Simulation summary

When a Zn atom (bonded to 4 O; 2.49 Å from the defect) at interstitial H (charge +1; as a hydroxyl; nearest metals Zn at 2.4 Å, Zn at 2.5 Å, Zn at 2.5 Å, Zn at 2.6 Å and Zn at 2.6 Å) in a-Ga-Zn-O (cation ratio Ga:Zn = 1:5) is calculated with HSE06 on r²SCAN geometries (remark: such values missed their lab check; a learned potential made the glass; the sign means little, as η is near 1), the ⁶⁷Zn quadrupole coupling C_Q (eQV_zz/h) is -11.5 MHz.
When a Zn atom (bonded to 4 O; to 3 O without the defect; 3.71 Å from the defect) at interstitial H (charge -1; as H on metal; nearest metals Zn at 1.7 Å, Zn at 1.7 Å, Zn at 1.7 Å, Zn at 3.3 Å and Zn at 3.4 Å) in a-In-Zn-O (cation ratio In:Zn = 1:5) is calculated with HSE06 on r²SCAN geometries (remark: such values missed their lab check; a learned potential made the glass; usually not the lowest form at this charge), the ⁶⁷Zn quadrupole coupling C_Q (eQV_zz/h) is 26.4 MHz.